[r²SCANh] InGeTe (No. 166): cell volume per atom = 32.0 Å3/atom
[r2SCAN] Ag2CdGeS4 (Pmn21): cell volume per atom = 23.0 Å3/atom
[r2SCAN] BaSr₃Ag₄ (No. 6): total magnetic moment per atom = 0.00 μ_B/atom
[r²SCAN+rVV10] Cs8K8Pb15IrCl48 (P1): heat of formation = -1.74 eV per atom
[HSE06] BaP₂ (No. 14): calculated band-gap energy = 1.15 eV
[r2SCAN] NbRhGe (No. 62): heat of formation = -0.67 eV per atom
[r²SCAN+D4] Pt₃SiC₃₂S₁₆F₄₈ (No. 2): mass density = 2.79 g cm⁻³, decomposition energy (negative if stable) = 219 meV/atom
[r2SCAN] AcB₆ (No. 221), (211) slab: E_surf = 2.09 J/m²
[r2SCAN] LaCo₂As₂ (No. 139): heat of formation = -0.76 eV per atom
[r²SCAN+rVV10] Ga₄GeC₄ (No. 186): heat of formation = 0.46 eV per atom
[r²SCAN+rVV10] Ca₂CdN₂ (No. 139), (110) slab: E_surf = 0.79 J/m²
[r²SCAN+rVV10] Ni₂Te (No. 63): energy of exfoliation = 29.37 meV/Å²
[r²SCAN, against HSE06's band edges] Ca₄Bi₆O₁₃ (No. 38), nickel interstitial (Niᵢ): donor transition level below the conduction band minimum = 0.90 eV, acceptor level above the VBM = 2.61 eV, depth of the defect's deepest level from the nearer band edge = 1.21 eV
[the study of a defect (r²SCAN, against HSE06's band edges)] Si₂BAs (No. 122), cobalt interstitial (Coᵢ): defect formation energy E_f (EF at midgap, most favorable chemical potentials) = 2.84 eV, formation energy of the interstitial with the Fermi level at midgap, referenced to the pure element = 1.63 eV
[r²SCAN+rVV10] MnCd₁₂As₂₃ (No. 1): calculated band-gap energy = 0.45 eV
[r2SCAN] Tl₃LaO₆ (No. 206): cell volume per atom = 15.8 Å3/atom
[r2SCAN] Y2BiO2 (I4/mmm): mass density = 6.89 g cm⁻³, E_coh = 6.18 eV per atom, total density of states (TDOS) at EF = 0.117 per eV per atom
[r2SCAN] BaCuO₂ (No. 63), (010) slab: ionisation energy = 2.55 eV
[r2SCAN] CaMg11Al (C2/m), (041) surface: E_surf = 0.77 J/m²
[HSE06] BiOS (No. 64): calculated minimum direct band gap = 1.43 eV, calculated fundamental gap including spin–orbit effects = 0.47 eV
[r²SCAN+rVV10] ThTe₃ (No. 63): mass density = 8.00 g cm⁻³, decomposition energy (negative if stable) = 45 meV/atom, E_coh = 4.56 eV per atom, total density of states (TDOS) at EF = 0.30 per eV per atom; vs experiment: ThTe3 (ZrSe3 type, monoclinic, P21/m): density = 7.44 g/cm³ (X-ray density, X-ray diffraction)
[the study of doping limits (r²SCAN, against HSE06's band edges)] kesterite-type Ag₂ZnGeS₄: EC − EF at the n-type doping limit = 0.55 eV, p-type dopability limit above the valence band edge = 0.22 eV
[DD-RSH-CAM with spin-orbit coupling] β-CdP₂: calculated Eg^dir − Eg (DD-RSH-CAM) = 0.18 eV
[r2SCAN] Hf₅Ga₃ (No. 193) (remark: the magnetic order is undecided): maximum atomic magnetic moment μ_max = 0.14 Bohr magnetons, Js = 0.05 T, magnitude of the spin polarisation P at the Fermi energy = 1 %, FM stabilisation energy against the most favourable competing order = 2 meV per magnetic atom
[r2SCAN] Ag2MgGeS4 (I-4), (110) surface: r2SCAN E_ads(H₂, molecular) = -0.23 eV
[r²SCAN+U] Ti₂VO₄ (No. 74), neutral missing vanadium atom (Va_V): change in net spin moment caused by a single vacancy = -5 Bohr magnetons
[HSE06] PrInO₃ (No. 62) (remark: 4f levels left out): calculated band-gap energy = 4.22 eV
[r²SCAN+rVV10] CuInGeS4 (I-4): heat of formation = -0.55 eV per atom
[r²SCAN+rVV10] half-Heusler LaPdBi, (100) slab: ionisation energy = 3.61 eV
[r²SCAN+U+rVV10] MnGe₂Se₄ (No. 12): cell volume per atom = 26.0 Å3/atom
[r²SCAN+rVV10] 2H-AuAlO2 (P63/mmc): total magnetic moment per atom = 0.00 μ_B/atom
[r²SCAN+rVV10] RbHgAs (P63/mmc), (0001) surface: WF = 1.31 eV